First-principles data

zinc-blende GaAs in F-43m, B on Ga's site next to Ga on As's site, charge +1, spin 1/2, about Cs symmetry, nucleus: As with 4 Ga at 2.45 to 2.48 Å, 3.79 Å from the atom with the most spin, mean of 2 alike by HSE06 hybrid DFT (remark: probably depends on the cell's size) → ⁷⁵As nuclear quadrupole coupling constant 31.7 MHz, asymmetry parameter η 0.39, atomic spin population (Voronoi partitioning) 0.033 electrons, atomic s spin population ρs (PAW sphere) 0.002 electrons, Np↑ − Np↓ in the atom's PAW sphere 0.017 electrons, d contribution to the site's PAW-sphere spin magnetisation 0.001 electrons